With SevenNet-l3i5 (machine-learned potential), we obtain for Cu2 Hg1 S2 Se1 Si1 Te1 [Cm] ([001] axis strained uniaxially by +1%) a volume of 22.9 Å3/atom.

Calculations on the Ru-In compound RuIn2 [P4/mmm] with HSE06 hybrid DFT yield an enthalpy of formation of -0.20 eV atom⁻¹.

With GGA-PBEsol, we obtain for SmAu2Ge2 (samarium gold germanide) [I4/mmm] a calculated VBM–CBM gap of 0.00 eV.

With HSE06 hybrid DFT, we obtain for the Ta-W compound Ta5W2 [C2/m] (under biaxial strain of -1% in the (001) plane) a volume of 17.2 Å3/atom.

Calculations on the U-Hg compound UHg2 [P6/mmm] with DFT-LDA (remark: without LO-TO splitting) yield a top zone-centre optical mode of 124 cm^-1.

With r2SCAN meta-GGA, we obtain for Y3CoTe (yttrium cobalt telluride) [P2_1/m] a density of states N(E) averaged over approximately E_F ± 0.2 eV of 0.633 states/eV per atom.

Calculations on Fe3CoMnNi [P4mm] with r2SCAN meta-GGA yield a magnetic moment per atom of 2.33 μ_B/atom.

With GGA-PBEsol, we obtain for MnCoAl4O8 (manganese cobalt aluminum oxide) [F-43m] (remark: not the ground state) a volume of 9.6 Å3/atom.